Task: estimate the PBE result for MgCdGa4O8 (F-43m) (+1% biaxial strain in the (001) plane) (remark: without LO-TO splitting).
Answer: highest zone-center phonon 701 cm-1

Q: What does r²SCAN give for ZrC (P63/mmc) (at a pressure of 15 GPa) (remark: without LO-TO splitting)?
A: The highest zone-center phonon is 669 cm-1.

Q: What does GW (G0W0@PBE) give for TiGeO4 (Cmmm) (-0.8% (001) biaxial strain)?
A: The calculated band gap is 2.73 eV.

Q: What does PBEsol give for L12 NbCo3 (Pm-3m) (remark: doubtful)?
A: The density of states within about 0.2 eV of the Fermi level is 0.986 states/eV per atom.

Q: What does rigid-ion Morse (force field) give for Zn4SnSiO8 (F-43m)?
A: The shear modulus (Hill average) is 51.71 GPa, the Young's modulus (Hill average) is 139.5 GPa, the elastic constant C11 is 188.7 GPa, the elastic constant C12 is 136.9 GPa, the elastic constant C44 is 81.91 GPa and the Poisson's ratio (Hill average) is 0.349.

Q: What does PET-OMAD-S (machine-learned potential) give for CdHg2Te3 (C2) (ε = +1.5% along [100], all other strain components zero)?
A: The energy relative to the unstrained cell is 1.002 meV/atom and the uniaxial stress, positive in tension is 0.702 GPa.

Task: estimate the PBE+D3(BJ) result for GaAl (Pm-3m).
Answer: formation energy 0.08 eV/atom

Task: estimate the optB86b-vdW result for SnSTe (P-6m2) (cell parameters taken from ReSTe).
Answer: calculated band gap 0.00 eV